r2SCAN run on β-Si3N4 (space group P63/m, hexagonal), chromium-on-silicon substitution (CrSi), in its lowest form at each charge (remark: the supercell may bias an open shell's anisotropy; not checked against measurements) finished: P_min (q = -2, E_F at VBM), lowest principal value of the elastic dipole tensor P_ij (P > 0 for expansion) = 12.7 eV, second-largest principal value of the elastic dipole tensor P_ij at q = -2 with the Fermi level at the valence band edge (positive sign for expansion) = 20.7 eV, largest elastic dipole eigenvalue at charge -2, Fermi energy at the valence-band maximum (positive if the lattice expands) = 20.8 eV
HSE06 run on β-Ga2O3 (space group C2/m, monoclinic), nitrogen–nitrogen complex (NO–NO), in its lowest form at each charge (remark: not checked against measurements) finished: lowest principal elastic dipole moment at charge 0 (positive sign: defect expands the lattice) = -8.5 eV, intermediate principal elastic dipole component, charge 0 (sign convention: positive = expansive) = 6.1 eV, largest eigenvalue of the defect force-dipole tensor at charge 0 (positive when the defect expands the lattice) = 7.6 eV
DD-r2SCAN run on wurtzite AlN (space group P63mc, hexagonal), germanium-on-nitrogen substitution (GeN), in its lowest form at each charge (remark: not checked against measurements) finished: P_min (q = -1, E_F at VBM), lowest principal value of the elastic dipole tensor P_ij (P > 0 for expansion) = 19.4 eV, second-largest principal value of the elastic dipole tensor P_ij at q = -1 with the Fermi level at the valence band edge (positive sign for expansion) = 32.2 eV, largest elastic dipole eigenvalue at charge -1, Fermi energy at the valence-band maximum (positive if the lattice expands) = 32.2 eV
HSE06 run on diamond cubic Si, substitutional molybdenum atom (MoSi), in its lowest form at each charge finished: P_min (q = -1, E_F at VBM), lowest principal value of the elastic dipole tensor P_ij (P > 0 for expansion) = 2.0 eV, second-largest principal value of the elastic dipole tensor P_ij at q = -1 with the Fermi level at the valence band edge (positive sign for expansion) = 2.0 eV, largest elastic dipole eigenvalue at charge -1, Fermi energy at the valence-band maximum (positive if the lattice expands) = 4.1 eV
HSEsol run on monoclinic ZrO2 (space group P21/c, monoclinic), fluorine–nitrogen complex (FO–NO), in its lowest form at each charge (remark: not checked against measurements) finished: lowest principal elastic dipole moment at charge 0 (positive sign: defect expands the lattice) = 0.3 eV, intermediate principal elastic dipole component, charge 0 (sign convention: positive = expansive) = 2.4 eV, largest eigenvalue of the defect force-dipole tensor at charge 0 (positive when the defect expands the lattice) = 5.3 eV
DD-r2SCAN run on InGaZnO4 (space group P2/m, monoclinic), nitrogen–nitrogen complex (NO–NO), with its cations ordered, in its lowest form at each charge (remark: the supercell may bias an open shell's anisotropy; not checked against measurements) finished: P_min (q = -1, E_F at VBM), lowest principal value of the elastic dipole tensor P_ij (P > 0 for expansion) = 3.2 eV, second-largest principal value of the elastic dipole tensor P_ij at q = -1 with the Fermi level at the valence band edge (positive sign for expansion) = 4.6 eV, largest elastic dipole eigenvalue at charge -1, Fermi energy at the valence-band maximum (positive if the lattice expands) = 6.5 eV
r2SCAN run on 4H-SiC, boron–vacancy complex (BC–VC), in its lowest form at each charge (remark: not checked against measurements) finished: P_min (q = -1, E_F at VBM), lowest principal value of the elastic dipole tensor P_ij (P > 0 for expansion) = -9.9 eV, second-largest principal value of the elastic dipole tensor P_ij at q = -1 with the Fermi level at the valence band edge (positive sign for expansion) = 0.1 eV, largest elastic dipole eigenvalue at charge -1, Fermi energy at the valence-band maximum (positive if the lattice expands) = 22.2 eV
HSE06 run on zinc-blende GaAs (space group F-43m, cubic), copper–oxygen complex (CuGa–OAs), in its lowest form at each charge finished: P_min (q = -1, E_F at VBM), lowest principal value of the elastic dipole tensor P_ij (P > 0 for expansion) = -11.5 eV, second-largest principal value of the elastic dipole tensor P_ij at q = -1 with the Fermi level at the valence band edge (positive sign for expansion) = -11.5 eV, largest elastic dipole eigenvalue at charge -1, Fermi energy at the valence-band maximum (positive if the lattice expands) = -4.0 eV
r2SCAN run on A-type La2O3, oxygen–oxygen complex (O_i–O_i), in its lowest form at each charge (remark: not checked against measurements) finished: P_min (q = -2, E_F at VBM), lowest principal value of the elastic dipole tensor P_ij (P > 0 for expansion) = 11.4 eV, second-largest principal value of the elastic dipole tensor P_ij at q = -2 with the Fermi level at the valence band edge (positive sign for expansion) = 22.3 eV, largest elastic dipole eigenvalue at charge -2, Fermi energy at the valence-band maximum (positive if the lattice expands) = 24.8 eV
r2SCAN run on cubic In2O3, vacancy on the oxygen sublattice (VO), in its lowest form at each charge (remark: not checked against measurements) finished: P_min (q = +2, E_F at VBM), lowest principal value of the elastic dipole tensor P_ij (P > 0 for expansion) = 2.4 eV, second-largest principal value of the elastic dipole tensor P_ij at q = +2 with the Fermi level at the valence band edge (positive sign for expansion) = 4.6 eV, largest elastic dipole eigenvalue at charge +2, Fermi energy at the valence-band maximum (positive if the lattice expands) = 6.2 eV
RPBE run on face-centered cubic Rh, titanium-vacancy complex (TiRh–VRh), in the lowest form on its migration path (remark: a rival form or path lies close; the same calculation in PBEsol missed its lab check) finished: lowest eigenvalue of the elastic dipole tensor (positive for lattice expansion) = -6.3 eV, middle principal value of the elastic dipole tensor P_ij (positive = expands the crystal) = -5.1 eV, largest principal value of the elastic dipole tensor (positive for lattice expansion) = -5.0 eV
r2SCAN run on HfZrO4 (space group Pc, monoclinic), vacancy–hydrogen complex (V_O–H_i), an ordered alloy, in its lowest form at each charge (remark: not checked against measurements) finished: P_min (q = -1, E_F at VBM), lowest principal value of the elastic dipole tensor P_ij (P > 0 for expansion) = -3.4 eV, second-largest principal value of the elastic dipole tensor P_ij at q = -1 with the Fermi level at the valence band edge (positive sign for expansion) = -1.0 eV, largest elastic dipole eigenvalue at charge -1, Fermi energy at the valence-band maximum (positive if the lattice expands) = 8.2 eV
HSE06 run on zircon-type HfSiO4, silicon on the hafnium site (SiHf), in its lowest form at each charge (remark: not checked against measurements) finished: P_min (q = -2, E_F at VBM), lowest principal value of the elastic dipole tensor P_ij (P > 0 for expansion) = 12.1 eV, second-largest principal value of the elastic dipole tensor P_ij at q = -2 with the Fermi level at the valence band edge (positive sign for expansion) = 16.1 eV, largest elastic dipole eigenvalue at charge -2, Fermi energy at the valence-band maximum (positive if the lattice expands) = 19.0 eV
DD-r2SCAN run on α-GaN, ruthenium interstitial (Ru_i), in its lowest form at each charge (remark: the spin is unsure; a doubtful electronic state; not checked against measurements) finished: lowest principal elastic dipole moment at charge 0 (positive sign: defect expands the lattice) = 24.0 eV, intermediate principal elastic dipole component, charge 0 (sign convention: positive = expansive) = 24.8 eV, largest eigenvalue of the defect force-dipole tensor at charge 0 (positive when the defect expands the lattice) = 33.0 eV
HSE06 run on c-BN, carbon–hydrogen complex (C_N–H_i), in its lowest form at each charge (remark: the pair may not be bound; not checked against measurements) finished: P_min (q = -2, E_F at VBM), lowest principal value of the elastic dipole tensor P_ij (P > 0 for expansion) = 15.7 eV, second-largest principal value of the elastic dipole tensor P_ij at q = -2 with the Fermi level at the valence band edge (positive sign for expansion) = 16.8 eV, largest elastic dipole eigenvalue at charge -2, Fermi energy at the valence-band maximum (positive if the lattice expands) = 21.6 eV
r2SCAN run on theta-Al2O3, fluorine–nitrogen complex (FO–NO), in its lowest form at each charge (remark: not checked against measurements) finished: P_min (q = -2, E_F at VBM), lowest principal value of the elastic dipole tensor P_ij (P > 0 for expansion) = 8.7 eV, second-largest principal value of the elastic dipole tensor P_ij at q = -2 with the Fermi level at the valence band edge (positive sign for expansion) = 13.0 eV, largest elastic dipole eigenvalue at charge -2, Fermi energy at the valence-band maximum (positive if the lattice expands) = 15.1 eV
r2SCAN run on baddeleyite-type HfO2, aluminum-on-hafnium substitution (AlHf), in its lowest form at each charge (remark: not checked against measurements) finished: P_min (q = -1, E_F at VBM), lowest principal value of the elastic dipole tensor P_ij (P > 0 for expansion) = -14.8 eV, second-largest principal value of the elastic dipole tensor P_ij at q = -1 with the Fermi level at the valence band edge (positive sign for expansion) = -4.2 eV, largest elastic dipole eigenvalue at charge -1, Fermi energy at the valence-band maximum (positive if the lattice expands) = -0.3 eV
r2SCAN run on MgO (space group Fm-3m), B on Mg's site next to F on O's site, in its lowest form at each charge (remark: not checked against measurements) finished: P_min (q = +2, E_F at VBM), lowest principal value of the elastic dipole tensor P_ij (P > 0 for expansion) = 2.6 eV, second-largest principal value of the elastic dipole tensor P_ij at q = +2 with the Fermi level at the valence band edge (positive sign for expansion) = 4.4 eV, largest elastic dipole eigenvalue at charge +2, Fermi energy at the valence-band maximum (positive if the lattice expands) = 9.9 eV
r2SCAN run on diamond-cubic Ge, beryllium interstitial (Be_i), in the lowest form on its migration path (remark: this method missed its lab check) finished: P_min (q = +2, E_F at VBM), lowest principal value of the elastic dipole tensor P_ij (P > 0 for expansion) = 4.6 eV, second-largest principal value of the elastic dipole tensor P_ij at q = +2 with the Fermi level at the valence band edge (positive sign for expansion) = 4.6 eV, largest elastic dipole eigenvalue at charge +2, Fermi energy at the valence-band maximum (positive if the lattice expands) = 7.9 eV
HSE06 run on rutile SnO2, nitrogen–nitrogen complex (NO–NO), in its lowest form at each charge (remark: the supercell may bias an open shell's anisotropy; not checked against measurements) finished: P_min (q = -1, E_F at VBM), lowest principal value of the elastic dipole tensor P_ij (P > 0 for expansion) = 6.8 eV, second-largest principal value of the elastic dipole tensor P_ij at q = -1 with the Fermi level at the valence band edge (positive sign for expansion) = 8.4 eV, largest elastic dipole eigenvalue at charge -1, Fermi energy at the valence-band maximum (positive if the lattice expands) = 9.1 eV
HSE06 run on CuAu-I ordered InGaAs2 (space group P-4m2, tetragonal), arsenic on the gallium site (AsGa), an ordered alloy, in its lowest form at each charge (remark: not checked against measurements) finished: P_min (q = +2, E_F at VBM), lowest principal value of the elastic dipole tensor P_ij (P > 0 for expansion) = 0.1 eV, second-largest principal value of the elastic dipole tensor P_ij at q = +2 with the Fermi level at the valence band edge (positive sign for expansion) = 4.9 eV, largest elastic dipole eigenvalue at charge +2, Fermi energy at the valence-band maximum (positive if the lattice expands) = 4.9 eV
r2SCAN run on rock-salt TaC (space group Fm-3m, cubic), oxygen–vacancy complex (OC–VC), in the lowest form on its migration path (remark: not checked against measurements) finished: lowest eigenvalue of the elastic dipole tensor (positive for lattice expansion) = -2.4 eV, middle principal value of the elastic dipole tensor P_ij (positive = expands the crystal) = -1.4 eV, largest principal value of the elastic dipole tensor (positive for lattice expansion) = -0.8 eV
PBEsol run on B20 CoSi (space group P213), Au on Co's site (remark: not checked against measurements) finished: lowest eigenvalue of the elastic dipole tensor (positive for lattice expansion) = 13.0 eV, middle principal value of the elastic dipole tensor P_ij (positive = expands the crystal) = 13.0 eV, largest principal value of the elastic dipole tensor (positive for lattice expansion) = 16.3 eV
RPBE run on MnP-type NiSi (space group Pnma, orthorhombic), phosphorus-on-silicon substitution (PSi) (remark: not checked against measurements) finished: lowest eigenvalue of the elastic dipole tensor (positive for lattice expansion) = -0.7 eV, middle principal value of the elastic dipole tensor P_ij (positive = expands the crystal) = 0.0 eV, largest principal value of the elastic dipole tensor (positive for lattice expansion) = 0.3 eV
r2SCAN run on alpha-quartz SiO2 (space group P3221, trigonal), boron–carbon complex (BSi–CSi), in its lowest form at each charge (remark: the supercell may bias an open shell's anisotropy; not checked against measurements) finished: lowest principal elastic dipole moment at charge 0 (positive sign: defect expands the lattice) = -7.0 eV, intermediate principal elastic dipole component, charge 0 (sign convention: positive = expansive) = -0.2 eV, largest eigenvalue of the defect force-dipole tensor at charge 0 (positive when the defect expands the lattice) = 1.5 eV
r2SCAN run on rutile GeO2 (space group P42/mnm, tetragonal), arsenic–vacancy complex (AsGe–VO), in its lowest form at each charge (remark: the pair may not be bound; not checked against measurements) finished: P_min (q = +3, E_F at VBM), lowest principal value of the elastic dipole tensor P_ij (P > 0 for expansion) = 3.2 eV, second-largest principal value of the elastic dipole tensor P_ij at q = +3 with the Fermi level at the valence band edge (positive sign for expansion) = 6.7 eV, largest elastic dipole eigenvalue at charge +3, Fermi energy at the valence-band maximum (positive if the lattice expands) = 12.6 eV
HSE06 run on ZrSiO4 (space group I41/amd), N on O's site, in its lowest form at each charge (remark: the supercell may bias an open shell's anisotropy; not checked against measurements) finished: lowest principal elastic dipole moment at charge 0 (positive sign: defect expands the lattice) = 1.3 eV, intermediate principal elastic dipole component, charge 0 (sign convention: positive = expansive) = 3.6 eV, largest eigenvalue of the defect force-dipole tensor at charge 0 (positive when the defect expands the lattice) = 6.7 eV
HSE06 run on wurtzite ZnO (space group P63mc, hexagonal), arsenic-on-zinc substitution (AsZn), in its lowest form at each charge (remark: not checked against measurements) finished: P_min (q = +1, E_F at VBM), lowest principal value of the elastic dipole tensor P_ij (P > 0 for expansion) = 5.0 eV, second-largest principal value of the elastic dipole tensor P_ij at q = +1 with the Fermi level at the valence band edge (positive sign for expansion) = 5.0 eV, largest elastic dipole eigenvalue at charge +1, Fermi energy at the valence-band maximum (positive if the lattice expands) = 10.2 eV
r2SCAN run on khatyrkite (CuAl2), zinc-on-aluminum substitution (ZnAl) (remark: not checked against measurements) finished: lowest eigenvalue of the elastic dipole tensor (positive for lattice expansion) = -2.0 eV, middle principal value of the elastic dipole tensor P_ij (positive = expands the crystal) = -0.3 eV, largest principal value of the elastic dipole tensor (positive for lattice expansion) = 0.5 eV